When CaLaAg2 in P4/mmm is calculated with DFT-r2SCAN, the interband ε<sub>2</sub> at 0.5 eV is 59, the interband ε<sub>2</sub> at 0.75 eV is 29, the interband ε<sub>2</sub> at 1 eV is 18, the interband ε<sub>2</sub> at 1.25 eV is 15, the interband ε<sub>2</sub> at 1.5 eV is 8.6 and the interband ε<sub>2</sub> at 2 eV is 9.6.
When tetragonal LaCuAl<sub>3</sub> in I-4m2 is calculated with DFT-r2SCAN, the interband ε<sub>2</sub> averaged over 800–2500 nm is 27.
We ran r2SCAN+rVV10 on monoclinic Ba<sub>3</sub>BiAs in P2<sub>1</sub>/c and found that its energy above the convex hull is 36 meV atom⁻¹, its cohesive energy E<sub>c</sub> is 3.69 eV per atom, its density ρ is 5.57 g cm⁻³ and its E<sub>form</sub> (SOC) is -1.232 eV per atom.
We ran r2SCAN+U on orthorhombic FrCoAlF<sub>6</sub> in Imma and found that its total magnetic moment per atom is 0.00 μ_B/atom.
When rhombohedral Sc<sub>3</sub>Hf<sub>3</sub>TaN<sub>8</sub> in R-3m is calculated with DFT-r2SCAN, the volume-normalised absorption cross-section of a small spherical particle in water over 400–700 nm is 4.8 μm²/μm³ and the volume-normalised absorption cross-section of a small spherical particle in water over 700–1350 nm is 30 μm²/μm³.
When PbAc2Br8 in C2/m is calculated with r2SCAN+rVV10, the m<sub>h</sub>* (DOS) is 5.4 m_0, the N<sub>v</sub> at 300 K is 3.1e+20 cm⁻³ and the energy separation between the two highest valence bands is 0.38 eV.
We ran DFT-r2SCAN on orthorhombic BaIrGa<sub>3</sub> in Imma and found that its L* is 76, its a* value is 1, its CIELAB b* is -3 and its chroma C* is 3.
When cesium barium uranium selenide (Cs2BaUSe4) in P2/m is calculated with r2SCAN+rVV10, the saturation magnetic polarisation J<sub>s</sub> is 0.080 T.